r2SCAN gives the tetragonal Ir2InGa(110) surface (space group P4/mmm, #123) (6.3 Å film) a mean NN distance of 2.622 Å, a slab thickness between the outermost nuclei of 4.703 Å and a smallest interatomic separation of 2.497 Å. PBEsol predicts that the (10-10) surface of Zr3PdAu2Zn3 (space group P-62m) (19.3 Å film) has a mean NN distance of 2.689 Å, a slab thickness between the outermost nuclei of 17.33 Å and a smallest interatomic separation of 2.611 Å. PBEsol predicts that a (100)-cut slab of Hf2In5 (about 10 Å thick, with Tl for the outermost In) has a mean NN distance of 2.955 Å, a vertical distance between the top and bottom atoms of 9.409 Å and a distance from a substituted site to the nearest host atom in the film of 2.838 Å. r2SCAN predicts that the monoclinic TaW2(001) surface (space group C2/m, #12) (12.1 Å film) has a mean NN distance of 2.717 Å, a slab thickness between the outermost nuclei of 10.86 Å and a smallest interatomic separation of 2.685 Å.